Calculated properties

1. aluminum nitride (AlN), (Hf_{Al}–O_{N}) defect complex, charge 0, atom: Al with 1 O at 1.79 Å and 3 N at 1.86 to 1.89 Å, 1.8 Å from the defect: r²SCAN Bader charge of Al (ground state) 2.40 e, change in the Bader charge of Al (from the perfect crystal) 0.00 e
2. α-Al2O3 [R-3c], Ge on Al's site next to Zr on Al's site, charge -2, atom: Al with 3 O at 1.79 Å, 2.5 Å from the defect: r²SCAN Bader charge of Al (ground state) 2.43 e, change in the Bader charge of Al (from the perfect crystal) -0.09 e
3. adsorbate-free Al(111), surface Al atom (bonded to 6 Al, and to 2 Co of the adsorbate; 0.7 Å above the adsorbate-free surface's top heavy atom) beside the adsorbed product of the step CCTBA → CO* + C11H10Co2O5* (CCTBA dissociates at its Co-C bond), coverage 0.91 per nm²: r2SCAN on r2SCAN+rVV10 geometries (remark: the product may have lower forms) Bader charge of Al (ground state) 0.39 e, Bader charge of Al (with the core hole, counting its charge) -0.78 e